Simulation summary

Q: What does DFT (r2SCAN) give for the (100) SnLaO surface [P4/nmm] (8.1 Å film)?
A: The surface energy is 0.67 J/m2.

Task: estimate the DFT (PBEsol) result for the (100) Ru2V5 surface [C2/m] (4.6 Å film).
Answer: surface energy 3.45 J/m2

Q: What does DFT (PBEsol) give for the (110) ZnRuZr2 surface [P4/mmm] (6.9 Å film)?
A: The surface energy is 1.86 J/m2.

Task: estimate the mBEEF result for the (110) Ag2ScY3 surface [P4/mmm] (5.0 Å film) (remark: doubtful: it includes the strain energy of another functional's geometry).
Answer: surface energy 0.90 J/m2

Task: estimate the optB86b-vdW result for the (110) surface of Ca3Pd2Ag [P4/mmm] (10.0 Å film) (remark: doubtful: it includes the strain energy of another functional's geometry).
Answer: surface energy 0.84 J/m2

Q: What does SOGGA give for the (010) surface of RhAsS [Pmn21] (9.4 Å film) (remark: doubtful: it includes the strain energy of another functional's geometry)?
A: The surface energy is 2.01 J/m2.

Task: estimate the DFT (PBEsol) result for the (001) surface of Ir2Rh [Immm] (16.2 Å film).
Answer: surface energy 3.59 J/m2

Q: What does MACE-MPA-0 (machine-learned potential) give for the (010) FeNb2Ta3 surface [Cmmm] (13.5 Å film)?
A: The surface energy is 2.35 J/m2.

Task: estimate the HSEsol result for the (11-20) Sn2In2AuSb surface [R-3m] (10.8 Å film) (remark: doubtful: it includes the strain energy of another functional's geometry).
Answer: surface energy 0.41 J/m2

Q: What does PET-OMat-S (machine-learned potential) give for the (100) NiTiGe2 surface [P4/nmm] (11.0 Å film)?
A: The surface energy is 1.54 J/m2.

Q: What does MACE-MPA-0 (machine-learned potential) give for the (010) surface of Cu2NiO3 [Pmmn] (14.0 Å film) (remark: not the ground state)?
A: The surface energy is 1.12 J/m2.

Task: estimate the SevenNet-0 (machine-learned potential) result for the (10-10) Ir3Ru surface [R-3m] (7.8 Å film).
Answer: surface energy 2.68 J/m2